Simulation summary

GeCl<sub>4</sub> adsorbed on the clean m-HfO<sub>2</sub>(-111) surface, molecularly adsorbed at 0.76 per nm²
functional: rev-vdW-DF2//r2SCAN+rVV10
remark: not checked against measurements; at best metastable, as a reacted form is lower in r2SCAN+rVV10
adsorption energy (negative if bound): -1.44 eV

AlH(CH3)2 adsorbed on Al-terminated γ-TiAl(110) precovered with 17.5 Al per nm², A = 1.37 nm²
functional: optB88-vdW//rev-vdW-DF2
remark: the same calculation in rev-vdW-DF2 missed its lab check on clean surfaces; an adsorbed state may be short-lived
adsorption energy (negative if bound): -1.45 eV
change in adsorption energy from the clean surface (positive if weaker): 0.05 eV

Ta(NtBu)(NEt2)3 adsorbed on bare Pd(111), coverage 0.61 per nm², intact
functional: vdW-DF2
remark: the same calculation in r2SCAN+rVV10 missed its lab check
adsorption energy (negative if bound): -0.98 eV

MoO<sub>2</sub>Br<sub>2</sub> adsorbed on the Si-terminated Mo<sub>3</sub>Si(110) surface pre-covered by 7.4 Br nm⁻², A = 1.35 nm²
functional: rev-vdW-DF2
remark: this method missed its lab check on clean surfaces
adsorption energy (negative if bound): -0.36 eV

RuCl₂(CO)₃/Al-terminated RuAl(100) with an Cl precoverage of 3.7 nm⁻², 1.07 nm² surface supercell
functional: RPBE//rev-vdW-DF2
remark: the same calculation in rev-vdW-DF2 missed its lab check on clean surfaces; the search may have missed a lower arrangement of the layer
adsorption energy (negative if bound): -2.25 eV

Al(NMe2)3 adsorbed on bare monoclinic ZrO2(-111), coverage 0.75 per nm², intact
functional: HSE06-D3//r2SCAN+rVV10
remark: not checked against measurements; counts from the monomer, though the vapour can be largely dimers
adsorption energy (negative if bound): -4.28 eV

(CH₃)₂NNH₂ on CO/Ir(111) at a precoverage of 7.8 CO/nm², 1.03 nm² surface supercell
functional: RPBE//rev-vdW-DF2
remark: the same calculation in rev-vdW-DF2 missed its lab check on clean surfaces; the layer rearranges into a higher form than its reference, and a lower one may exist
adsorption energy (negative if bound): 1.03 eV
change in adsorption energy from the clean surface (positive if weaker): 1.50 eV

Si<sub>2</sub>H<sub>6</sub> on Ni/Si-terminated NiSi(111) with 0.6 iPr-dad nm⁻² preadsorbed, 1.54 nm² cell, iPr-dad: 1,4-diisopropyl-1,4-diazabutadiene
functional: RPBE//rev-vdW-DF2
remark: the same calculation in rev-vdW-DF2 missed its lab check on clean surfaces; an adsorbed state may be short-lived
adsorption energy (negative if bound): 0.43 eV